Ba(BrO3)2 [C2/c] by HSE06 -> theoretical E<sub>g</sub>^dir 6.20 eV, theoretical electronic band gap E<sub>g</sub> with SOC included 6.16 eV, crystal density 3.85 g/cm3, decomposition energy ΔE<sub>d</sub> (compound minus competing phases) 186 meV/atom